Simulation summary

At the MACE-MPA-0 (machine-learned potential) level, Ti$_2$Ru$_2$CoCuAl$_2$ (No. 82) shows an enthalpy of formation of -0.6 eV atom⁻¹.
At the rVV10 level, C4H10N4Se2 (P21/c) shows an enthalpy of formation of -0.1 eV atom⁻¹.